Calculated properties

orthorhombic ordered PbS0.75Te0.25 in Fmmm, #69
functional: HSEsol
remark: doubtful: the cell's symmetry or starting geometry may have kept it from a lower structure
theoretical band gap: 0.6 eV

tetragonal Cd2HgS2Te (100) in I-4m2, #119, 8.6 Å thick film
functional: sX-LDA
theoretical band gap: 1.3 eV